Computed values

DFT-LDA gives Si-alloyed polar Pca2₁ HfO2 with Si on 6.25% of cation sites ((111)-oriented film at +1% biaxial strain, single Hf30Si2O64 special quasirandom structure) (remark: not checked against measurements) an ε_r^S (static, mean) of 24.5, a through-thickness static dielectric constant at fixed strain of 25.3, a mean electronic dielectric constant of 5.06, a κ along the long axis a (static, fixed strain) of 19.4, a static dielectric constant along b at fixed strain of 27.2 and an ε_33^S (static, polar axis c) of 27.0.
HSE predicts that interstitial Fe (Fe_i) in 3C-SiC (space group #216) (μ_i = μ_i(pure element) for every species) (remark: a lower state may be missing; a hybrid suits this metal reservoir poorly; not checked against measurements) has a defect formation energy E^f for a mid-gap Fermi level of 4.80 eV, a thermodynamically stable charge state at E_F = E_VBM + E_g/2 of 2 e, a charge-state +2 formation energy (E_F at the VB maximum) of 2.58 eV and a charge-state 0 formation energy (E_F at the VB maximum) of 5.35 eV.
scalar-relativistic r²SCAN predicts that an isolated pair of neutral Na and I atoms (lowest electronic state found) has an E(HOMO) at a distance of 1.1 Å of -5.06 eV, an E(HOMO) at a distance of 1.2 Å of -5.00 eV, an E(HOMO) at a distance of 1.3 Å of -4.96 eV, an E(HOMO) at a distance of 1.4 Å of -4.96 eV, an E(HOMO) at a distance of 1.5 Å of -5.00 eV and an E(HOMO) at a distance of 1.6 Å of -5.10 eV.
r²SCAN gives interstitial H near the interface of SiO2 on Si0.75Ge0.25(110) strained to Si (0.1 Å into the Si0.75Ge0.25 from interface 2, bonded to 1 O at charge +1, bonded to 1 Si at charge -1, Fermi level at the VBM of Si0.75Ge0.25, against H2 molecules) (remark: one site in one model; its depth differs with its charge; not checked against measurements) a formation energy, charge state +1 of 0.90 eV.
rev-vdW-DF2 gives Ni-terminated δ-Ni2Si(100) with P substituted for one Ni atom 0.7 Å below the surface (cell edges b₀ < a₀ < c₀) a signed vertical distance of P above the clean slab's top atoms of -0.04 angstrom, a P displacement from the ideal lattice site of 0.66 angstrom, a shortest P–Si distance of 2.36 angstrom, a shortest P–Ni distance of 2.37 angstrom, an AIM atomic charge q_P of -0.64 e and a maximum displacement of the host atoms of 0.36 angstrom.
HSE06 + transition-state theory with a kT/h prefactor predicts that normal Hf-O bond near the interface of a-HfO2 on a-In3GaZn2O8 (1.7 Å into the amorphous HfO2 from interface 2, total charge 0, reaction: Hf-O + H2 → Hf-H + H-O) (remark: one path at one site in one model; not checked against measurements) has a log10 k_f (k_f in s⁻¹, ZPE-corrected) at 125 °C of -1.5, a log10 k_f (k_f in s⁻¹, ZPE-corrected) at 400 °C of 4.6, a log10 k_r (s⁻¹, ZPE-corrected, T = 125 °C) of 6.9 and a log10 k_r (s⁻¹, ZPE-corrected, T = 400 °C) of 9.6.
optB88-vdW//rev-vdW-DF2 gives CH2CNC adsorbed on Ru(0001) precovered with 3.9 N per nm² (1.02 nm² cell) (remark: the same calculation in rev-vdW-DF2 missed its lab check on clean surfaces; the layer rearranges into a higher form than its reference, and a lower one may exist; the search may have missed a lower arrangement of the layer) a formation energy relative to CH4(g), NH3(g) and H2(g) of 4.46 eV and a change in E_ads with respect to the pristine surface (positive = less strongly bound) of 0.63 eV.
rev-vdW-DF2 on r²SCAN+rVV10 geometries predicts that one CH4 molecule in OSG (SiCOH) with one methyl group per three Si atoms (modeled as Si30C10O55H30) (remark: not checked against measurements; the glass is a bond-switching model) has an incorporation energy at the lowest-energy site (relative to the isolated gas species, negative if bound, median of 5 supercells) of -0.27 eV.
detailed balance with unit sticking on optB88-vdW//rev-vdW-DF2 gives CH3CH2CH2CH3/W(110) (remark: the same calculation in rev-vdW-DF2 missed its lab check on binding energies) a log10(k_des/s⁻¹) at 200 °C of 10.1, a log10(k_des/s⁻¹) at 300 °C of 11.0 and a log10(k_des/s⁻¹) at 400 °C of 11.7.
r²SCAN ΔSCF predicts that an O atom (neighbours Ga at 1.85 Å (which has 4 O), Zn at 1.90 Å (4 O), Ga at 2.09 Å (5 O); 3.48 Å from the defect) at an O vacancy (charge +2; the missing O was bonded to 3 Ga; nearest metals Ga at 1.7 Å, Ga at 1.9 Å, Zn at 3.1 Å, Zn at 3.3 Å and Ga at 3.4 Å) in amorphous In-Ga-Zn oxide (In:Ga:Zn = 1:3:2) (remark: not checked against measurements; a learned potential made the glass; includes a lasting rearrangement of the glass; without the cell's charged background, about 0.2 eV higher per unit of positive charge) has an O 1s XPS binding energy shift vs. the mean over O atoms in the defect-free film of -0.53 eV.
GGA-PBEsol predicts that S substituting for Cu at the metastable form of the coincidence interface of Al-terminated θ-CuAl2(001) with Ta-terminated WC-type TaN(0001) (one solute atom per 1.08 nm², with TaN strained 0.1% and -3.7% to fit a 3:15 surface-cell match at 15° rotation) (remark: the same calculation in r2SCAN missed its lab check; an idealized interface, with no sites tried inside the TaN; the clean interface may be only metastable; a lower, rearranged form isn't counted; the conductor would break within itself first; the fracture surfaces are metastable) has a free-surface minus interface segregation energy per solute atom (Rice-Wang, negative = embrittling), with the solute on the CuAl2 fracture surface of -0.52 eV.
r²SCAN+rVV10 predicts that Be-Si co-doped wurtzite AlN with 12.5% Be and 12.5% Si on the cation sites (zero external stress, random alloy modelled by one Al36Be6Si6N48 SQS, no domain walls) (remark: not checked against measurements) has a stiffness coefficient C11 of 412 GPa, a stiffness coefficient C12 of 135 GPa, a stiffness coefficient C13 of 105 GPa, a stiffness coefficient C33 of 378 GPa and a stiffness coefficient C44 of 124 GPa.
HSE06 + Boltzmann transport with a constant mean free path gives Heusler Ni2CuSn (r2SCAN-optimized geometry) (remark: the same calculation in r2SCAN missed its lab check; the lattice has imaginary phonons at 295 K in one or more functionals) an apparent carrier density 1/(e·abs(⟨R_H⟩)) at 295 K of 67.1 ×10²² cm⁻³ and a Hall-effect mobility at 295 K per nm of carrier mean free path of 0.131 cm²/Vs.
r²SCAN on HSE06 geometries predicts that a Cr atom occupying a Hf lattice site (CrHf) in monoclinic HfO2 (space group #14) (charge 0, spin 1, about C1 symmetry, nucleus: O with 3 Hf at 2.06 to 2.12 Å, 2.76 Å from the atom with the most spin) has a ¹⁷O nuclear quadrupole coupling e²Qq/h of 2.01 MHz and a net spin within the atom's Voronoi cell of 0.011 electrons.
HSE06 (relaxed in HSE06) predicts that O interstitial in low-density amorphous InGaZnO4 (4.75 g/cm³) (at a site where it rests at charge 0 as a peroxide ion, with O bonded to Ga at 1.86 Å, and O bonded to Zn at 1.97 Å, In at 2.14 Å) (remark: a learned potential made the glass; not checked against measurements, and a related check on crystals missed; one site in one model) has an effective electron correlation energy (U) of -0.71 eV.
transition-state theory on optB88-vdW//r²SCAN+rVV10 gives HfCl4 adsorbed on a full inhibitor layer of (dimethylamino)trimethylsilane (bound by SiMe3(NMe2) + H* → SiC3H9* + C2H7N; 2.5 per nm²), less one molecule per cell, on Ru(0001) surface covered by disordered RuO2 with 3.8 OH/nm² (Ru native-oxide model) (1.57 nm² slab cell, gas phase at 10 Pa) (remark: not checked against measurements; its electronic state is in doubt; one patch of a glass that a learned potential made; with estimated vibrations) a lg θ_eq for molecular adsorption at 250 °C, with no reactions considered of 0.0.
PBEsol + Boltzmann transport with a constant relaxation time gives trigonal BaSi2 (r2SCAN-optimized geometry) (remark: the same calculation in r2SCAN missed its lab check on Hall coefficients for a constant mean free path) a 295 K ordinary Hall coeff. (low field, B along a, − for electrons, + for holes) of -3.28 ×10⁻¹⁰ m³/C, an ordinary Hall resistivity per unit field ρ_H/B at 295 K for weak B along c (negative for electron-like conduction) of -3.85 ×10⁻¹⁰ m³/C and a low-field ordinary Hall constant at 295 K, averaged over field directions (positive if hole-like) of -3.47 ×10⁻¹⁰ m³/C.
scalar-relativistic CCSD(T) predicts that the silicon–rhodium neutral-atom pair in isolation (lowest potential curve found, separated-atom asymptote set to zero) (remark: not checked against measurements) has a pair interaction energy at an interatomic distance of 0.2 Å of 11309.7 eV, a pair interaction energy at an interatomic distance of 0.25 Å of 6930.0 eV, a pair interaction energy at an interatomic distance of 0.3 Å of 4556.6 eV, a pair interaction energy at an interatomic distance of 0.35 Å of 3175.1 eV, a pair interaction energy at an interatomic distance of 0.4 Å of 2259.5 eV and a pair interaction energy at an interatomic distance of 0.45 Å of 1614.3 eV.
PBE0-D3(BJ)//ωB97X-D3(BJ) predicts that the reaction FeF2(CO)(g) + e⁻ → FeF(CO)⁺(g) + F(g) + 2e⁻ (remark: not checked against measurements) has a thermochemical onset at 0 K of 12.72 eV.
a collision-limit estimate on ωB97M(2)//PBE0-D3(BJ) predicts that the gas-phase reaction MoCl5(PMe3) → MoCl5 + PMe3 (remark: not checked against measurements) has an upper-bound log10 k(p→∞) at 200 °C, with k in s⁻¹ of 2.3, an upper-bound log10 k(p→∞) at 300 °C, with k in s⁻¹ of 5.1 and an upper-bound log10 k(p→∞) at 400 °C, with k in s⁻¹ of 7.0.
r²SCAN+rVV10 predicts that hydroxylated β-Ga2O3(010), with 5.8 terminal OH and 5.8 bridging OH per nm², after adsorbing 1.5 HF per nm² (1.37 nm² cell) has an initial-state mean Bader charge of the surface oxygen atoms that go on to bond 1 added H of -1.26 e and a mean atoms-in-molecules (AIM) Bader charge after the modification for surface O having 1 added H in its coordination shell of -1.21 e.
PBEsol with a finer k-mesh on r²SCAN+rVV10 geometries gives a shorted capacitor of wurtzite Al0.67Sc0.33N (0001) on Pt(111) and under Ti-ended TiN(111) (8 cation planes thick, ordered alloy with zigzag chains of the rarer cation, fcc Pt and rock-salt TiN strained to fit the film, abrupt single-domain model, at the bottom electrode) (remark: the same calculation in r2SCAN+rVV10 missed its lab check; the top electrode is strained by up to 5.6%; includes any change in the interface's bonding) a switching-induced shift of the electron injection barrier (P away from minus toward the electrode) of -0.36 eV.
CCSD(T)//ωB97X-D3(BJ) gives the gas-phase addition MoOF4 + BCl3 → Mo(BCl2O)ClF4 (remark: not checked against measurements; its basis overbinds saddles with such heavy atoms, so the barrier is probably too low) a relative enthalpy ΔH of the singlet TS in step 2 of 2 at 298 K (separated reactants as zero) of 53.6 kJ mol⁻¹.
CCSD(T)//ωB97X-D3(BJ) predicts that the gas-phase dissociative ionization e⁻ + Se(SiMe3)2 → Se(SiMe3) + SiMe3⁺ + 2 e⁻ (remark: not checked against measurements) has a thermochemical onset at 0 K of 9.84 eV.
r²SCAN ΔSCF on HSE06 geometries predicts that a Ga atom (bonded to 3 N at 1.87 to 1.89 Å; 2.7 Å from the defect's centre; 1.1 Å into the GaN from the interface at the Ga face (0001) of GaN) at an N vacancy (charge +1; 1.5 Å into the amorphous Si3N4 from the interface at the Ga face (0001) of GaN) in a stack of Si3N4 on polar GaN surfaces (remark: atoms' shifts narrowly missed their lab check; one small model of the interface; a bond of the stack has broken) has a Ga 2p core-level shift relative to the mean binding energy inside defect-free GaN of 1.20 eV.
PBEsol on r²SCAN geometries gives W-site Mg in amorphous WN (averaged over sites) (remark: not checked against measurements; a learned potential made the glass; other atoms move most in some hops; some hops end in hardly any well; only 2 sites gave a value; sites were chosen for an easy hop of the host's atom) a migration energy for exchange with a neighbouring W vacancy of 0.11 eV and a ΔE_a vs W self-diffusion, vacancy hop (barrier difference − binding) of -0.78 eV.
r²SCAN-D4//PBE0-D3(BJ) predicts that the gas-phase reaction AlHF2 → AlF + HF (remark: the same calculation in ωB97M-V missed its lab check) has a reaction enthalpy Δ_rH at T = 298 K of 252.5 kJ mol⁻¹.
a collision-limit estimate on CCSD(T)//PBE0-D3(BJ) gives the gas-phase reaction Si3H8 → SiH(SiH3)2 + H (remark: not checked against measurements) an upper-bound log10 k(p→∞) at 200 °C, with k in s⁻¹ of -22.8, an upper-bound log10 k(p→∞) at 300 °C, with k in s⁻¹ of -15.8 and an upper-bound log10 k(p→∞) at 400 °C, with k in s⁻¹ of -10.9.
PBE0-D3(BJ)/SMD//B3LYP-D4 predicts that the aqueous cleavage of the Si-Sb bond of SiH2(OH)-SbH2 (a cluster model of antimony-doped silicon) by water (extra explicit H2O: 3, medium: pure water, mechanism: direct with no adduct) (remark: this method missed its lab check) has a Gibbs energy change ΔG for forming the prereaction complex from the separated reactants at 25 °C of 9.8 kJ mol⁻¹, a Gibbs free energy of the first transition state (Si–O formation, Si–Sb cleavage and H transfer) relative to the separated reactants at 25 °C of 60.4 kJ mol⁻¹, a Gibbs free energy of the intermediate (bond cleaved, new group on the central atom) relative to the separated reactants at 25 °C of 38.4 kJ mol⁻¹, a G_rel of the 2nd TS (H transfer, 25 °C, reference: reactants at infinite separation) of 37.9 kJ mol⁻¹ and a G(product complex) − G(separated reactants) at 25 °C of -51.4 kJ mol⁻¹.
ωB97X-D3(BJ) gives the gas-phase abstraction Co(tmeda)Cl2 + CH3 → Co(CH3N(CH3)CH2CHN(CH3)CH3)Cl2 + CH4 (tmeda: tetramethylethylenediamine) a C-H bond length in the second product (bond formed by the reaction) of 1.10 angstrom, a Mayer's bond order for the new carbon-hydrogen bond in the second-listed product of 1.00 and a Hirshfeld charge of the carbon atom in the second product of -0.17 e.
GGA-PBEsol predicts that L12 TaRh3 (space group #221) (r2SCAN-optimized geometry) has a v_F (Fermi-surface average) of 6.14 ×10⁵ m/s.
r²SCAN+rVV10 predicts that an Al atom (bonded to 2 C and Cl, and to N of the surface) of intact adsorbed AlMe2Cl on a-Si3N4 with 4.3 NH2 sites and 4.3 NH sites per nm² of surface (areal coverage of 0.86 per square nanometer) (remark: one small patch, and a learned potential made the glass; the surface is metastable, as it has a lower form) has a smallest bond length d(Al–C) of 1.96 angstrom, a longest Al–C bond of 1.97 angstrom, a bond length d(Al-Cl) of 2.22 angstrom, an Al–N bond length to the surface of 1.97 angstrom and a Δz above the uppermost heavy atom of the adsorbate-free surface of 0.9 angstrom.